Calculated properties

Task: estimate the r2SCAN-L result for Mo substituting for V in NbV2C [Cmcm] (1 in 12).
Answer: electronic DOS in a window of about ±0.4 eV centered on the Fermi energy 0.481 states/eV per atom

Task: estimate the DFT (PBEsol) result for Au3Zn [P-6m2] (remark: doubtful).
Answer: electronic DOS in a window of about ±0.4 eV centered on the Fermi energy 0.392 states/eV per atom

Task: estimate the DFT (PBEsol) result for TiMoPd [P4/nmm].
Answer: electronic DOS in a window of about ±0.4 eV centered on the Fermi energy 0.670 states/eV per atom

Task: estimate the DFT (r2SCAN) result for a neutral Cu vacancy in CuCoNiS4 [Imma] (28-atom cell).
Answer: electronic DOS in a window of about ±0.4 eV centered on the Fermi energy 0.374 states/eV per atom

Task: estimate the r2SCAN+SOC result for In8GaBi2 [Immm].
Answer: electronic DOS in a window of about ±0.4 eV centered on the Fermi energy 0.440 states/eV per atom

Task: estimate the MS1 result for ZrMoCN [P3].
Answer: electronic DOS in a window of about ±0.4 eV centered on the Fermi energy 0.445 states/eV per atom

Q: What does DFT (r2SCAN) give for neutral V_Pd (site 1 of 3) in MnPd5 [Amm2] (simulation box of 36 atoms)?
A: The electronic DOS in a window of about ±0.4 eV centered on the Fermi energy is 1.073 states/eV per atom, the net spin magnetization integrated over the cell is 0.038 μB and the maximum local spin moment is 4.172 μB.

Task: estimate the DFT (r2SCAN) result for neutral Ti_Ge (next to 2 Ge and 8 Mo) in Ti2Mo8Ge3Si3 [P1] (simulation box of 32 atoms).
Answer: electronic DOS in a window of about ±0.4 eV centered on the Fermi energy 0.578 states/eV per atom